First-principles data

Compound  System  Method  Remark  Result
unsupported (111) nanosheet comprising 5 cationic layers of m-HfO2 (P21/c)  exchange of one O for 2 F on both faces, 2 per face per 49 Å² cell  PBEsol on r2SCAN+rVV10 geometries  not checked against measurements  E_surf (mean of both faces, relative to the crystal and free HF and H2O at 0 K) 0.1 J m-2; energy measured from bulk monoclinic (P21/c) and reservoirs of free HF and H2O at 0 K 30.8 meV per cation; reaction energy relative to the bare film per O replaced by 2 F, consuming HF and releasing H2O (negative if favorable) -1.971 eV; size of the vacuum-level shift from one face to the other 0.00 eV
a free-standing (-111) film of 2 cation layers cut from monoclinic (P21/c) Hf0.5Zr0.5O2  Hf and Zr in alternate planes, with 4 × (O replaced by 2 F) on each face per 44 Å² cell  one-shot HSE06 on r2SCAN+rVV10 orbitals and geometries  not checked against measurements; it may have no barrier to the lower form; only metastable  E_surf (mean of both faces, relative to the crystal and free HF and H2O at 0 K) -0.8 J m-2; energy measured from bulk monoclinic (P21/c) and reservoirs of free HF and H2O at 0 K -564.5 meV per cation; reaction energy relative to the bare film per O replaced by 2 F, consuming HF and releasing H2O (negative if favorable) -1.288 eV; ionisation potential shift relative to the clean slab (measured from the bulk valence band maximum, averaged over the two faces) 2.93 eV
a free-standing (100) film of 6 cation layers cut from monoclinic (P21/c) ZrO2  in-plane lattice relaxed, with areas as cut, bare  PBEsol on r2SCAN+rVV10 geometries  not checked against measurements  E_surf (mean of both faces) 1.6 J m-2; energy with respect to the bulk monoclinic (P21/c) phase 459.1 meV per cation; size of the vacuum-level shift from one face to the other 0.00 eV